a Si dangling bond bonded to two O atoms and one Si atom near the interface between SiO2 and Si(110) (1.4 Å into the amorphous SiO2 from interface 1, total charge 0, reaction: Si• + HF → Si-F + H) was studied in r2SCAN+rVV10 (remark: one path at one site in one model; the released atom ends up bonded, not free; the climb out of an intermediate well exceeds this barrier; more than one step, with one saddle converged; not checked against measurements), where its forward reaction barrier equals 0.17 eV.
An O atom (in C12H29O4Zr; bonded to C and Zr; one of 3 alike) of reacted Zr(OiPr)4 (turned into C12H29O4Zr (with H from the slab, on O)) on α-cristobalite SiO2(101) with 4.9 single silanols per nm² (coverage 0.61 per nm²) was studied in r2SCAN+rVV10 (remark: other products may be lower), where its oxygen–carbon bond length equals 1.40 Å, its oxygen–zirconium bond length equals 1.95 Å and its perpendicular height above the outermost heavy atom of the adsorbate-free substrate equals 3.1 Å.
Within DFT-HSE06, the Li-Zr pair (Li_Ga–Zr_Ga) in monoclinic Ga2O3 (charge 0, spin 1/2, on the Ga site with 4 O at a mean 1.84 Å and the Ga site with 6 O at a mean 2.00 Å, about C1 symmetry, nucleus: Ga with 4 O at 1.81 to 1.89 Å, 1.89 Å from the atom with the most spin) is found to have a CQ(⁶⁹Ga) of -24.0 MHz, a ηQ of 0.77, a ∫(ρ↑ − ρ↓) dV over the atom's Voronoi cell of -0.006 electrons, a s contribution to the site's PAW-sphere spin magnetisation of -0.005 electrons, an integrated p spin density inside the atomic PAW sphere of -0.010 electrons and a d-orbital spin population in the atom's PAW sphere of 0.005 electrons.
Within PBE0-D3(BJ)/SMD//B3LYP-D4 with 12 explicit outer waters, the conversion of aqueous [Sc(H2PO4)(H2O)5]²⁺ to [Sc(H2PO4)2(H2O)4]⁺ by uptake of H2PO4⁻ and loss of H2O (ligand, in any protonation state: phosphate) (remark: the same calculation in ωB97M-V/SMD missed its lab check; the method's mean absolute error on like measurements is 3.3 log units) is found to have a log K for binding at 25 °C of 4.2.